crystal; symmetry; system; method; remark; result
Hf₄N₄Nb; I4/m; -; GGA-PBEsol; -; "elastic constant C33 519.4 GPa; elastic constant C44 123.5 GPa; ν (Hill average) 0.255; polycrystalline longitudinal sound velocity 5.944 km s⁻¹; vt (polycrystal) 3.410 km s⁻¹; elastic-constant Debye temperature TD 487.8 K"
Sn2Se3; Cc; neutral Se vacancy (site 2 of 3), 30-atom cell; HSE06 hybrid DFT; -; "calculated largest energy gap near the Fermi level 1.280 eV; calculated occupied-unoccupied gap 1.280 eV"
Al₂Au₅Zn₂; C2/m; (010) surface plane, 8.7 Å thick film; GGA-PBEsol; -; N(E) within ~0.2 eV of EF 0.332 states/eV per atom
YPdZn; P-62m; (10-10) surface, 18.7 Å film; WC; -; WF 2.7 eV
Al₂HfTi₂; P4/mbm; (100) surface plane, 7.4 Å thick film; mBEEF; -; WF 4.0 eV
CuGa₂Hf₂; P4/mbm; -; PET-OMAD-S (machine-learned potential); -; "shear modulus (VRH average) 81.25 GPa; aggregate Young's modulus Y (VRH) 198.9 GPa; elastic constant C11 203.7 GPa; elastic constant C12 64.09 GPa; elastic constant C13 86.71 GPa; elastic constant C33 200.9 GPa"
Be₆Mn₈O₂₄SSeSi₆; P23; -; r2SCAN meta-GGA; not the ground state; magnetization M 0.9 μB per atom
BaCrCuTe₃; P2₁/m; neutral Te interstitial (Teᵢ), 24-atom simulation cell, with respect to the elemental phases; r2SCAN meta-GGA; -; formation energy E_f 0.8 eV
ordered Mg₀.₈Zn₀.₂In; P-1; -; rev-vdW-DF2; doubtful; N(E) within ~0.2 eV of EF 0.363 states/eV per atom
ilmenite-type LiNbO₃; -; Al at the Li position (AlLi), 1/8 substitution; r2SCAN meta-GGA; -; "unit-cell edge length a 5.177 Å; lattice parameter c 13.99 Å; average distance from the dopant site to its 6 nearest neighbors 1.955 Å; relative change in mean atomic volume -2.873 %"
Au₁₂CuIn₃; P4/mmm; Ga at the In position (GaIn) (site 1 of 2), 1/6 substitution; PET-OMAD-S (machine-learned potential); -; substitution energy E_sub 0.2 eV
Al₃Cu₂Pt₃; P4mm; -; GGA-PBEsol; -; calculated band gap 0.0 eV
Sn2Ge5; Cm; P substituting for Ge (site 3 of 10), 1 in 30; PET-OMAD-S (machine-learned potential); -; substitution energy E_sub 0.0 eV
TiVInC; P63mc; -; OFR2; -; N(E) within ~0.2 eV of EF 0.614 states/eV per atom
GdMg₃; Fm-3m; (110) surface plane, 7.7 Å thick film; HSE06 hybrid DFT; "not the ground state; doubtful"; N(E) within ~0.2 eV of EF 0.549 states/eV per atom
MnSb₂Zr₅; I4/mcm; (100) surface plane, 11.0 Å thick film; GGA-PBEsol; -; "average nearest-neighbor distance ⟨dNN⟩ 2.712 Å; film thickness measured between the outermost atomic centers 9.271 Å; minimum atomic pair distance r_min 2.464 Å"
Ca₄In₅Y; P4/mmm; (110) surface plane, 5.4 Å thick film; HISS; -; calculated band gap 0.0 eV
Al₂NiW; Fm-3m; Zn at the Ni position (ZnNi), 1/8 substitution; DFT-LDA; doubtful: it includes the strain energy of another functional's geometry; substitution energy E_sub 0.9 eV
F₂NiS₆; C2/m; nanosheet, 2L; HSE06 hybrid DFT; not the ground state; magnetization M 0.2 μB per atom
ordered Mg₀.₅Cd₀.₅S₀.₅Se₀.₅; Pm; -; HSE06 hybrid DFT; -; minimum atomic pair distance r_min 2.452 Å
In₂Se; P-3m1; Cd at the In position (CdIn), 1/18 substitution; HSE06 hybrid DFT; doubtful; N(E) within ~0.4 eV of EF 0.221 states/eV per atom
As₈MoNb₂Ta; Pm; -; revTPSS; doubtful: it includes the strain energy of another functional's geometry; alloy formation enthalpy from the P2/m parent compounds TaNbAs₄ and NbMoAs₄ 7.755 meV per atom
NTi₃Zn₂; P4₁32; (001) surface plane, 5.1 Å thick film; PET-MAD-S 1.6 (machine-learned potential); -; surface energy σ 2.4 J m-2
C₇GeSi₇Sn; Cm; neutral C vacancy (VC) (site 5 of 7), supercell size: 48 atoms; r2SCAN meta-GGA; -; "average outward displacement of the defect's nearest neighbors -0.210 Å; largest displacement magnitude among host-lattice atoms 1.257 Å"
Ag₂BaBi₂; Cmme; -; GGA-PBEsol; -; N(E) within ~0.4 eV of EF 0.307 states/eV per atom
CsMnVCl6; P312; (11-20) surface, 6.3 Å film; WC; -; ionisation energy 5.5 eV
MoPd₂; Cmcm; (100) surface plane, 4.1 Å thick film; r²SCAN+SOC; -; WF 5.2 eV
Cu₅Pt₅Y₂; Pmmm; neutral Pt vacancy (VPt) (next to 4 Cu, 5 Pt and 3 Y), 24-atom simulation cell, with respect to the elemental phases; DFT-LDA; doubtful: it includes the strain energy of another functional's geometry; formation energy E_f 2.2 eV
CsH; P6₃/mmc; neutral H vacancy (VH), supercell size: 36 atoms; r2SCAN meta-GGA; -; "net magnetic moment of the simulation cell (spin only) 1 μ_B; maximum spin magnetic moment on a single atom 0.023 μ_B"
ordered TiPtS₀.₅Se₃.₅; P3m1; neutral Pt vacancy (VPt) (site 2 of 2), supercell size: 36 atoms; optB88-vdW; doubtful: the average over energy may be far from the value at the Fermi level itself, and can even change the other way; N(E) within ~0.4 eV of EF 0.412 states/eV per atom
Ba₂Bi₂Mg; Ibam; -; PET-MAD-S 1.6 (machine-learned potential); -; lowest optical-branch frequency at the BZ center (negative for an imaginary mode) 44.34 cm⁻¹
AuPS2; -; neutral P vacancy in a sheet, 32-atom cell; HSE06 hybrid DFT; doubtful; electron affinity χ 5.2 eV